DFT results

tetragonal TiRhAl$_5$ [P4/mmm, #123] | DFT (r2SCAN) | lattice parameter a: 4.119 angstrom | unit cell dimension c: 6.589 angstrom
cubic PoSe$_3$ (001) [Im-3m, #229], 17.6-Å-thick slab | HSE12s | mean density of states in a window of roughly ±0.2 eV centred on E$_F$: 0.481 states/eV per atom
orthorhombic CsRb$_2$MgBr$_5$ [Immm, #71] | DFT-PBEsol | Debye characteristic temperature from elastic data: 143.5 K
Ta4Pt5Ge5 [P1], Bi substituting for Ge (9-fold site), 1 in 10 | DFT-PBEsol (remark: doubtful: it relaxed to a cell whose proportions differ from the given one's by over 8%) | ΔE$_{sub}$: 1.9 eV